DFT results

FeB-type titanium monoboride / r2SCAN+rVV10 / crystal density: 4.62 g/cm^3 / energy above the lowest-energy combination of other phases: -19 meV atom⁻¹ / cohesive energy: 6.52 eV per atom / total density of states (TDOS) at E<sub>F</sub>: 0.45 per eV per atom [measured: density = 4.56 g/cm³ (orthorhombic, theoretical density), cohesive energy = 279 kcal/mol, or 6.05 eV per atom (298 K)]
C<sub>6</sub>Te<sub>2</sub>F<sub>12</sub> [P2<sub>1</sub>/c] / r2SCAN / crystal density: 3.08 g/cm^3 / energy above the lowest-energy combination of other phases: 318 meV atom⁻¹ / cohesive energy: 4.34 eV per atom
Zr<sub>2</sub>Mo<sub>3</sub>Ir [P6<sub>3</sub>/mmc] / r2SCAN / crystal density: 10.34 g/cm^3 / energy above the lowest-energy combination of other phases: 26 meV atom⁻¹ / cohesive energy: 6.26 eV per atom / total density of states (TDOS) at E<sub>F</sub>: 0.84 per eV per atom
Th3RuI3 [P21/m] / r2SCAN+rVV10 / crystal density: 8.13 g/cm^3 / cohesive energy: 5.27 eV per atom
KRh<sub>2</sub>Ge<sub>2</sub> [I4/mmm] / r2SCAN / crystal density: 6.38 g/cm^3 / energy above the lowest-energy combination of other phases: 10 meV atom⁻¹ / cohesive energy: 4.40 eV per atom / total density of states (TDOS) at E<sub>F</sub>: 0.35 per eV per atom
ZnGaAsS [R3m] / r2SCAN+rVV10 / crystal density: 4.78 g/cm^3 / energy above the lowest-energy combination of other phases: 41 meV atom⁻¹ / cohesive energy: 3.37 eV per atom
TaMo<sub>2</sub>O<sub>6</sub> [P4<sub>2</sub>/mnm], no spin / HSE06 / crystal density: 7.67 g/cm^3
NbNi<sub>9</sub>Sn<sub>2</sub> [P4/mmm] / r2SCAN / crystal density: 9.60 g/cm^3 / energy above the lowest-energy combination of other phases: 1 meV atom⁻¹ / cohesive energy: 4.75 eV per atom / total density of states (TDOS) at E<sub>F</sub>: 0.35 per eV per atom
ThRhAl [P-62m] / r2SCAN / crystal density: 9.76 g/cm^3 / energy above the lowest-energy combination of other phases: -63 meV atom⁻¹ / cohesive energy: 5.94 eV per atom / total density of states (TDOS) at E<sub>F</sub>: 0.55 per eV per atom
Nb<sub>4</sub>ZnSi [P4/mcc] / r2SCAN / crystal density: 7.80 g/cm^3 / energy above the lowest-energy combination of other phases: 48 meV atom⁻¹ / cohesive energy: 5.66 eV per atom / total density of states (TDOS) at E<sub>F</sub>: 0.64 per eV per atom
Ba<sub>3</sub>Se<sub>2</sub>O<sub>9</sub> [P6<sub>3</sub>/mmc] / r2SCAN / crystal density: 5.99 g/cm^3 / energy above the lowest-energy combination of other phases: 102 meV atom⁻¹ / cohesive energy: 4.50 eV per atom
β-zirconium nitride chloride / optB86b-vdW / crystal density: 4.49 g/cm^3 / energy above the lowest-energy combination of other phases: -179 meV atom⁻¹
Sc<sub>5</sub>Sn<sub>3</sub> [P6<sub>3</sub>/mcm] / r2SCAN+rVV10 / crystal density: 5.20 g/cm^3 / energy above the lowest-energy combination of other phases: -84 meV atom⁻¹ / cohesive energy: 4.72 eV per atom / total density of states (TDOS) at E<sub>F</sub>: 0.62 per eV per atom
Ti<sub>2</sub>InC [P6<sub>3</sub>/mmc] / r2SCAN / crystal density: 6.16 g/cm^3 / energy above the lowest-energy combination of other phases: -42 meV atom⁻¹ / cohesive energy: 5.64 eV per atom / total density of states (TDOS) at E<sub>F</sub>: 0.28 per eV per atom [measured: density = 6.2 g/cm³ (theoretical density from lattice parameters)]
TiMn<sub>2</sub>Al<sub>5</sub> [P4/mmm] / r2SCAN / crystal density: 4.06 g/cm^3 / energy above the lowest-energy combination of other phases: 130 meV atom⁻¹ / cohesive energy: 3.90 eV per atom / total density of states (TDOS) at E<sub>F</sub>: 0.44 per eV per atom
Nd<sub>5</sub>SnTe<sub>5</sub> [C2/m] / r2SCAN+rVV10 / crystal density: 6.46 g/cm^3 / energy above the lowest-energy combination of other phases: 8 meV atom⁻¹ / total density of states (TDOS) at E<sub>F</sub>: 0.23 per eV per atom